Calculated properties

## interstitial O in a-InGaZnO4 cooled at a rate of 270 K ps⁻¹, at a site where it rests at charge 0 as a peroxide ion, with O bonded to Zn at 1.94 Å, Zn at 1.98 Å, and O bonded to Zn at 1.93 Å, In at 2.15 Å
hybrid DFT (HSE06) results
remark: a learned potential made the glass; not checked against measurements, and a related check on crystals missed; a single hole may be bound too weakly; one site in one model; includes a lasting rearrangement of the glass
(−/2−) CTL below the CBM: 1.04 eV
(−/2−) CTL above the VBM: 1.33 eV